Computed values

Formula, Functional, Remark, 0 K thermochemical limit for the reaction [eV]
the gas-phase ion-pair formation e⁻ + PdH → Pd⁺ + H⁻ + e⁻, ωB97M-V//ωB97X-D3(BJ), "not checked against measurements; includes a large, rough spin-orbit shift", 9.66
the gas-phase dissociative ionization e⁻ + GeMe3Br → GeMe3⁺ + Br + 2 e⁻, CCSD(T)//ωB97X-D3(BJ), not checked against measurements, 10.21